Within DFT-r2SCAN, an O atom (bonded to 1 In and 2 Ga; 3.91 Å from the defect) at an O vacancy holding one H (charge -1; as H on metal; the missing O was bonded to 1 In and 3 Zn; nearest metals Zn at 1.7 Å, In at 2.0 Å, Zn at 2.3 Å, Zn at 3.1 Å and Zn at 3.2 Å) in InGaZnO4 (amorphous, low density, 4.75 g/cm³) (remark: such values missed their lab check; a learned potential made the glass; it may ionize in a larger cell; metals trap two of the electrons, and in HSE06 such forms are almost never as stable as charge +1) is found to have a ¹⁷O quadrupole coupling constant (C_Q) of 5.02 MHz and an electric field gradient asymmetry parameter of 0.59.